First-principles data

Task: estimate the r²SCAN result for Mg2Pt4AlGa3 (space group Fmm2).
Answer: theoretical bandgap energy 0.00 eV

Q: What does HSE06 give for ULa2O6 (space group P-3m1)?
A: The formation energy is -3.48 eV/atom.

Q: What does r2SCAN+rVV10 give for a 2D sheet of Mg2CoBr6 (space group P-31m) (thickness 1 layer)?
A: The energy of cleavage is 0.19 J/m².

Task: estimate the r²SCAN result for the (010) Ni2Si surface (space group Pmmn) (thickness t = 3.8 Å).
Answer: surface formation energy 2.17 J/m²

Q: What does HSE06 give for Na4PtO4 (space group I4/m)?
A: The cell volume per atom is 13.4 Å^3/atom.

Task: estimate the PBEsol+DMFT result for the (110) FeCo2Pt surface (space group P4mm) (thickness t = 5.6 Å).
Answer: long-time d-shell moment in the paramagnet (maximum over sites) 2.726 μB and largest unscreened (instantaneous) d-shell local moment 2.898 μB

Task: estimate the BEEF-vdW result for LaRhIn2 (space group Cmcm).
Answer: theoretical bandgap energy 0.00 eV

Task: estimate the PBEsol result for a (110)-cut slab of Ru2AuAl3 (≈11-Å-thick layer with the outermost Al substituted by Ga, indices in the ordered crystal's lattice basis).
Answer: E_vac − E_F 4.78 eV

Task: estimate the GFN1-xTB (tight binding) result for NbWS2Se2 (space group Cm).
Answer: density of states N(E) averaged over approximately E_F ± 0.4 eV 0.622 states/eV per atom

Q: What does r²SCAN give for Mn incorporated on the Fe sublattice (Mn_Fe) in L12 FePd3 (space group Pm-3m) (1 of 8 replaced)?
A: The density of states N(E) averaged over approximately E_F ± 0.4 eV is 0.693 states/eV per atom, the spin polarisation of the electronic states near the Fermi level is -38.97 %, the cell spin magnetic moment is 35.09 μB and the largest on-site spin moment is 4.059 μB.

Q: What does r²SCAN give for Y substituting for Ti in Heusler TiCo2Al (space group Fm-3m) (1 in 8)?
A: The density of states N(E) averaged over approximately E_F ± 0.4 eV is 0.379 states/eV per atom, the spin polarisation of the electronic states near the Fermi level is 75.26 %, the cell spin magnetic moment is 7 μB and the largest on-site spin moment is 0.781 μB.

Q: What does r2SCAN+rVV10 give for Ni6In2Sn3Sb (space group Pmm2) (remark: doubtful: it includes the strain energy of another functional's geometry)?
A: The formation energy is -0.22 eV/atom.

Q: What does HISS give for the (001) YBiO4 surface (space group P2/c) (thickness t = 8.2 Å)?
A: The theoretical smallest direct gap is 3.454 eV.

Task: estimate the optB88-vdW result for Li incorporated on the Ta sublattice (Li_Ta) (site 2 of 2) in 4Hb-TaS2 (space group P63/mmc) (1 of 12 replaced).
Answer: density of states N(E) averaged over approximately E_F ± 0.4 eV 0.491 states/eV per atom

Task: estimate the r2SCAN+rVV10 result for the (11-20) KZnP surface (space group P63/mmc) (thickness t = 8.1 Å).
Answer: surface formation energy 0.70 J/m²

When MoTe2 (P63/mmc) is measured, the ionisation energy is 4.9 eV ((0001) face, photoemission).
Q: What does OFR2 give for a 2D sheet of MoTe2 (space group P-6m2) (2 layers thick)?
A: The ionization potential is 4.87 eV.

Q: What does mBJ give for Zn incorporated on the Al sublattice (Zn_Al) (site 2 of 2) in ordered AlP0.5Sb0.5 (space group Pmc21) (1 of 16 replaced)?
A: The theoretical largest energy gap near the Fermi level is 1.276 eV and the theoretical highest occupied to lowest unoccupied eigenvalue gap is 0.000 eV.

Q: What does HSE06 give for Al7P6Sb (space group R3)?
A: The theoretical largest energy gap near the Fermi level is 2.097 eV and the theoretical highest occupied to lowest unoccupied eigenvalue gap is 2.097 eV.

Task: estimate the r²SCAN result for the (110) surface of Ti3Co2Cu (space group P4/mmm) (4.2 Å film) (remark: doubtful: it includes the strain energy of another functional's geometry).
Answer: surface formation energy 1.96 J/m²

Task: estimate the LDA result for a 2D sheet of NbS2 (space group R-3m) (2 layers thick).
Answer: E_vac − E_F 5.58 eV

Task: estimate the r²SCAN result for the (11-20) ordered Hf1.5Ti0.5BiP surface (space group P3m1) (thickness t = 3.8 Å).
Answer: theoretical bandgap energy 0.00 eV

Task: estimate the PBEsol result for ordered MnAl0.75Ga0.25Ge (space group I4mm).
Answer: density of states N(E) averaged over approximately E_F ± 0.4 eV 0.545 states/eV per atom, spin polarisation of the electronic states near the Fermi level -41.37 %, Voigt–Reuss–Hill shear modulus 67.11 GPa, polycrystalline Young's modulus (Hill) 173.2 GPa, largest normal-mode wavenumber at the simulation cell's Brillouin-zone center 349.1 cm^-1 and largest on-site spin moment 1.716 μB

Task: estimate the AM05 result for ordered GeSe0.75Te0.25 (space group Pmn21).
Answer: theoretical largest energy gap near the Fermi level 0.673 eV and theoretical highest occupied to lowest unoccupied eigenvalue gap 0.673 eV

Task: estimate the PBEsol result for a neutral Pd vacancy (site 4 of 5) in MgPd14In (space group P4/mmm) (32-atom cell).
Answer: density of states N(E) averaged over approximately E_F ± 0.4 eV 1.181 states/eV per atom